Computed values

Calculations on Fe5Ti4Zr (P4/mmm, #123) with HSEsol yield a calculated band gap Eg of 0.00 eV.
Calculations on the PdPtSi2 (010) surface (P2_1/m, #11) (3.6 Å thick layer) with DFT-LDA yield a calculated band gap Eg of 0.00 eV.
With HSE06 hybrid DFT, we obtain for the AlCu2Ni (100) surface (I-4m2, #119) (5.4 Å thick layer) a calculated band gap Eg of 0.00 eV.
With r2SCAN+D3(BJ), we obtain for the InKSbH (11-20) surface (R3m, #160) (13.6 Å thick layer) a calculated band gap Eg of 1.44 eV.
With sX-LDA, we obtain for the (11-20) surface of ZnAl4As4Se (R3m) (4.0 Å film) a calculated band gap Eg of 2.37 eV.
With GGA-PBEsol, we obtain for a film, in (11-20) orientation, of Sn4CuCo (film thickness ~9 Å, {110}-oriented with respect to the parent cubic axes, In in place of the outermost Sn) a calculated band gap Eg of 0.00 eV.
With GGA-PBEsol, we obtain for a film, in (0001) orientation, of Ag2Pt3 (around 12 Å in thickness) a calculated band gap Eg of 0.00 eV.
With HSE06 hybrid DFT, we obtain for the Ba3SiCl2 (100) surface (Immm, #71) (9.4 Å thick layer) a calculated band gap Eg of 0.30 eV.
With GGA-PBEsol, we obtain for the (100) surface of CaZn2GaAl (Imm2) (12.2 Å film) a calculated band gap Eg of 0.00 eV.
With HSE06 hybrid DFT, we obtain for the (010) surface of Sr2ZnAl3 (Cm) (9.4 Å film) a calculated band gap Eg of 0.00 eV.
With r2SCAN meta-GGA, we obtain for La2CoNiO6 (R-3) (remark: doubtful) a calculated band gap Eg of 0.45 eV.
Calculations on Al5Co3Ru2 (P4/mmm, #123) with r2SCAN+rVV10 yield a calculated band gap Eg of 0.00 eV.